Calculated properties

[DFT-PBEsol] perovskite CaTiO3:Ga,F (1 Ga_Ti + 1 F_O per 8 f.u.), lowest arrangement found, stress-free, space group P1, pseudocubic axes a ≤ b ≤ c (remark: the same calculation in PBEsol on the r2SCAN+rVV10 structure missed its lab check): optical dielectric constant along the a axis = 5.80, ion-clamped dielectric constant along b = 5.83, ε∞ along c = 5.61
[harmonic transition-state theory on rev-vdW-DF2] the reaction SiHOH* → SiOH* + H* on Mo(111) (remark: this method missed its lab check on barriers): log10 k_fwd (s⁻¹) at 200 °C = 12.0, log10 k_fwd (s⁻¹) at 300 °C = 12.2, log10 k_fwd (s⁻¹) at 400 °C = 12.3, 300 °C reverse rate constant per site at unit coverages, log10(k/s⁻¹) = 9.5
[optB88-vdW//rev-vdW-DF2] monoclinic WCl4 in C2/m, no. 12 (remark: not checked against measurements; has imaginary modes): heat of formation at 298 K from solid tungsten and Cl2 gas at 1 bar, with harmonic phonons = -1.084 eV atom⁻¹
[DFT-r2SCAN] orthorhombic HfSi in Pnma, no. 62 (remark: not checked against measurements): Schottky defect formation energy per formula unit, non-interacting defects = 4.52 eV, antisite pair formation energy (non-interacting defects) = 8.69 eV, Hf Frenkel defect formation energy per pair, non-interacting limit = 11.70 eV, Si Frenkel defect formation energy per pair, non-interacting limit = 7.12 eV
[ωB97M-V/SMD//B3LYP-D4] aqueous oxidation of the Si-Si bond of SiH2-SiH2 in the ring SiH2(SiH2)4 (a cluster model of amorphous silicon) by HO2⁻, 3 further explicit waters, etchant at 1 mol/L, multistep oxidation (remark: this method missed its lab check): Gibbs free energy of association of the separated reactants into the reactant complex at 25 °C = 15.8 kJ mol⁻¹, G(TS1) − G(separated reactants) for Si–O formation at 25 °C = 26.1 kJ mol⁻¹, ΔG(INT) vs. separated reactants (adduct, 25 °C) = 12.7 kJ mol⁻¹, ΔG(TS2) vs. separated reactants (Si–O formation, Si–Si and O–O scission, H transfer, 25 °C) = 51.9 kJ mol⁻¹, ΔGPC relative to isolated reactants (T = 25 °C) = -495.0 kJ mol⁻¹
[PBE0-D3(BJ)/SMD//B3LYP-D4] the aqueous cleavage of the Si-O bond of SiF-O at a corner of the cage Si4O6, whose other corners bear H (a cluster model of SiO2) by H3PO4, 3 further explicit waters, etchant at 1 mol/L, associative path (remark: this method missed its lab check; the change with temperature is unreliable): decadic logarithm of the Eyring–Polanyi rate per bond in s⁻¹ at 80 °C with etchant at 1 mol dm⁻³ = 5.6, decadic logarithm of the Eyring–Polanyi rate per bond in s⁻¹ at 160 °C with etchant at 1 mol dm⁻³ = 5.0
[PW6B95-D3(BJ)//ωB97X-D3(BJ)] gas-phase reaction HfI4 + Si(NH2)(OSiH3)3 → Hf(NH2)I3 + SiI(OSiH3)3, second reactant: a molecular model of an amino group on oxide; surface modeled: silicon oxynitride (remark: not checked against measurements; the pair has a much lower bound form, so the molecule may stay on the site instead): ΔHr(T = 298 K) = 53.6 kJ mol⁻¹
[r2SCAN with spin–orbit coupling] cubic ZrCu4Ag in F-43m, no. 216, r2SCAN structure: areal ballistic conductance for transport normal to the (001) plane = 0.615 ×10¹⁵ S/m², areal ballistic conductance for transport normal to the (110) plane = 0.654 ×10¹⁵ S/m², areal ballistic conductance for transport normal to the (111) plane = 0.640 ×10¹⁵ S/m²